Task: estimate the r²SCAN result for Nowotny–Juza LiCdAs (at T = 300 K).
Answer: 50% quantile of the κ_L-weighted phonon frequency distribution 38 1/cm and 90% quantile of the κ_L-weighted phonon frequency distribution 64 1/cm

Task: estimate the r2SCAN+U result for O4 Ta1 V1 [I41md, no. 109] (at T = 600 K).
Answer: 50% quantile of the κ_L-weighted phonon frequency distribution 70 1/cm and 90% quantile of the κ_L-weighted phonon frequency distribution 245 1/cm

Q: What does r²SCAN give for Cr2 Mn1 Na2 Se6 [C2/m, no. 12] (at T = 300 K)?
A: The 50% quantile of the κ_L-weighted phonon frequency distribution is 65 1/cm and the 90% quantile of the κ_L-weighted phonon frequency distribution is 143 1/cm.

Q: What does r2SCAN+rVV10 give for K2CaZrSe4 [P2/m] (at 300 K)?
A: The 50% quantile of the κ_L-weighted phonon frequency distribution is 63 1/cm and the 90% quantile of the κ_L-weighted phonon frequency distribution is 131 1/cm.

Q: What does r²SCAN give for Cu3Au-type Mn3Ge (at T = 300 K)?
A: The 50% quantile of the κ_L-weighted phonon frequency distribution is 146 1/cm and the 90% quantile of the κ_L-weighted phonon frequency distribution is 212 1/cm.

Q: What does r2SCAN+rVV10 give for Fe1 Rb3 S3 [Cmce, no. 64] (at T = 300 K)?
A: The 50% quantile of the κ_L-weighted phonon frequency distribution is 24 1/cm and the 90% quantile of the κ_L-weighted phonon frequency distribution is 68 1/cm.

Q: What does r²SCAN give for barium digermanide [Pnma, no. 62] (at T = 300 K)?
A: The 50% quantile of the κ_L-weighted phonon frequency distribution is 31 1/cm and the 90% quantile of the κ_L-weighted phonon frequency distribution is 63 1/cm.

Q: What does r²SCAN give for Sc3GaO6 [Cmc21] (at 300 K)?
A: The 50% quantile of the κ_L-weighted phonon frequency distribution is 84 1/cm and the 90% quantile of the κ_L-weighted phonon frequency distribution is 231 1/cm.

Task: estimate the r2SCAN+rVV10 result for Ag3 S1 Se3 V1 [R3m, no. 160] (at T = 300 K).
Answer: 50% quantile of the κ_L-weighted phonon frequency distribution 17 1/cm and 90% quantile of the κ_L-weighted phonon frequency distribution 49 1/cm

Task: estimate the r²SCAN result for Al1 Fe2 V1 [Fm-3m, no. 225] (at T = 300 K).
Answer: 50% quantile of the κ_L-weighted phonon frequency distribution 202 1/cm and 90% quantile of the κ_L-weighted phonon frequency distribution 302 1/cm

Q: What does r2SCAN+U give for Mg6NiMnO8 [P4/mmm] (at 300 K)?
A: The 50% quantile of the κ_L-weighted phonon frequency distribution is 85 1/cm and the 90% quantile of the κ_L-weighted phonon frequency distribution is 291 1/cm.

Task: estimate the r2SCAN+rVV10 result for demicheleite-(I) (bismuth thioiodide) [Pnma, no. 62] (at T = 600 K).
Answer: 50% quantile of the κ_L-weighted phonon frequency distribution 33 1/cm and 90% quantile of the κ_L-weighted phonon frequency distribution 99 1/cm

Q: What does r²SCAN give for Er3CuGeS7 [P63] (at 300 K)?
A: The 50% quantile of the κ_L-weighted phonon frequency distribution is 36 1/cm and the 90% quantile of the κ_L-weighted phonon frequency distribution is 74 1/cm.

Task: estimate the r2SCAN+U result for As2 Ni1 O4 [P42/mbc, no. 135] (at T = 300 K).
Answer: 50% quantile of the κ_L-weighted phonon frequency distribution 50 1/cm and 90% quantile of the κ_L-weighted phonon frequency distribution 203 1/cm

Task: estimate the r²SCAN result for O2 Se1 Sr2 Te1 Zn2 [P3m1, no. 156] (at T = 300 K).
Answer: 50% quantile of the κ_L-weighted phonon frequency distribution 55 1/cm and 90% quantile of the κ_L-weighted phonon frequency distribution 134 1/cm

Q: What does r²SCAN give for Al1 Mg1 Nb1 Os1 [F-43m, no. 216] (at T = 600 K)?
A: The 50% quantile of the κ_L-weighted phonon frequency distribution is 80 1/cm and the 90% quantile of the κ_L-weighted phonon frequency distribution is 156 1/cm.